Computed values

We ran HISS on tetragonal Mg$_3$PtPd$_2$ [#123] and found that its calculated E$_g$ is 0.0 eV.

We ran rVV10 on PbSe [P63mc] and found that its formation energy per atom is -0.4 eV atom⁻¹. Measurements on PbSe (Fm-3m) find a formation enthalpy of -99.997 kJ/mol.

When SrHfO3 [Cmcm] is calculated with r2SCAN, the a-axis length is 3.206 Å, the b is 10.81 Å, the c lattice constant is 7.777 Å, the mass density is 7.739 g/cc, the mean distance to the closest neighbouring atom is 2.172 Å and the shortest Sr–X distance (X in the first shell) is 2.473 Å. As measured, SrHfO3 (perovskite) has a density of 7.74 g/cm³ (from unit-cell volume).

When rhombohedral BaGa$_2$PbO$_6$ [#148] is calculated with PBEsol, the calculated minimum vertical band gap is 2.433 eV.